r2SCAN+rVV10 gives KNaOsBr6 (P-31c) an absolute value of the spin moment μ_S at the Os site (SOC included) of 1.15 Bohr magnetons.

r2SCAN+rVV10 predicts that Cs2KAmCl6 (Fm-3m) has an absolute value of the spin moment μ_S at the Am site (SOC included) of 5.51 Bohr magnetons and a total spin moment (SOC included) of 5.83 μB per formula unit.

r2SCAN gives Rb3YbV2O8 (P-3m1) an absolute value of the spin moment μ_S at the Yb site (SOC included) of 0.86 Bohr magnetons and a total spin moment (SOC included) of 0.91 μB per formula unit.

r2SCAN+U+rVV10 gives TlFe2Cl8 (C2/m) an absolute value of the spin moment μ_S at the Tl site (SOC included) of 0.21 Bohr magnetons and an absolute value of the spin moment μ_S at the Fe site (SOC included) of 3.82 Bohr magnetons.

r2SCAN gives PuNiP (P6_3/mmc) an absolute value of the spin moment μ_S at the Pu site (SOC included) of 4.55 Bohr magnetons, an absolute value of the spin moment μ_S at the Ni site (SOC included) of 0.21 Bohr magnetons and a total spin moment (SOC included) of 4.87 μB per formula unit.

r2SCAN predicts that Ac2NpPuN6 (P2_1/c) has an absolute value of the spin moment μ_S at the Np site (SOC included) of 0.97 Bohr magnetons, an absolute value of the spin moment μ_S at the Pu site (SOC included) of 1.85 Bohr magnetons and a total spin moment (SOC included) of 0.91 μB per formula unit.

r2SCAN predicts that Ba2Cu2NpS5 (C2/m) has an absolute value of the spin moment μ_S at the Np site (SOC included) of 2.82 Bohr magnetons.

r2SCAN predicts that Sc2CrAuC (P4/mmm) has an absolute value of the spin moment μ_S at the Cr site (SOC included) of 2.21 Bohr magnetons, an absolute value of the spin moment μ_S at the C site (SOC included) of 0.17 Bohr magnetons and a total spin moment (SOC included) of 2.40 μB per formula unit.

r2SCAN predicts that Zr2TiAuN (P4/mmm) has an absolute value of the spin moment μ_S at the Ti site (SOC included) of 0.48 Bohr magnetons.

r2SCAN predicts that SnV2O6 (P-31m) has an absolute value of the spin moment μ_S at the V site (SOC included) of 0.77 Bohr magnetons and a total spin moment (SOC included) of 2.00 μB per formula unit.

r2SCAN predicts that MnAu5Ga (Cmcm) has an absolute value of the spin moment μ_S at the Mn site (SOC included) of 4.24 Bohr magnetons.

r2SCAN predicts that RbHgZnF6 (C2/m) has an absolute value of the spin moment μ_S at the Hg site (SOC included) of 0.20 Bohr magnetons.